## Y2MgPt4Si3 in P-4m2
r2SCAN results
L* (CIELAB colour): 73
colour parameter a*: 2
b*: 6
chroma in the CIE L*a*b* colour space: 6

## Ba6AuZn5 in Cmmm, no. 65
r2SCAN results
L* (CIELAB colour): 79
colour parameter a*: -5
b*: -6
chroma in the CIE L*a*b* colour space: 8